Calculated properties

LDA run on W2Ca3O7 (space group I4/mmm) finished: DOS near EF (about ±0.4 eV) = 0.350 states/eV per atom
vdW-DF-cx run on NbTiCr2N4 (space group Cm) finished: DOS near EF (about ±0.4 eV) = 0.414 states/eV per atom